1. Au6Ag5In in No. 71, (001) slab, 12.2 Å film: r2SCAN meta-GGA work function Φ 4.5 eV
2. NbWPd2Si2 in No. 11, (010) slab, 3.7 Å film: HSE06 hybrid DFT work function Φ 4.7 eV
3. YScSb2 in No. 164, (10-10) slab, 14.5 Å film: DFT-LDA work function Φ 4.6 eV
4. Sb6S4Te5, neutral Sb monovacancy (V_Sb) (site 5 of 6) in a sheet, 30-atom cell: r2SCAN meta-GGA (remark: doubtful) work function Φ 5.3 eV
5. RuB (ruthenium monoboride) in No. 109, (100) slab, 8.5 Å film: rev-vdW-DF2 work function Φ 5.0 eV
6. YRh2PdGa4 in No. 166, (11-20) slab, 6.3 Å film: r2SCAN meta-GGA work function Φ 4.3 eV
7. Ag2GaS3 in No. 9, (010) slab, 17.9 Å film: DFT-LDA work function Φ 6.1 eV
8. Ti4Co in No. 87, (100) slab, 10.5 Å film: GGA-PBEsol work function Φ 3.7 eV
9. LaYBC2 in No. 107, (100) slab, 9.4 Å film: r²SCAN+SOC (remark: doubtful: the cell's symmetry or starting geometry may have kept it from a lower structure) work function Φ 3.7 eV
10. Fe2Co3, (0001) thin film, about 8 Å thick ({111} on the underlying cubic axes), with Mn for the outermost Co: r2SCAN meta-GGA work function Φ 3.6 eV
11. HfTaGaC in No. 164, (11-20) slab, 7.9 Å film: GGA-PBEsol work function Φ 3.5 eV
12. SbSe2 in No. 166, isolated sheet, 4 layers: r²SCAN+D3(BJ) (remark: doubtful: the result may have an error that comes from the set-up or the analysis) work function Φ 5.4 eV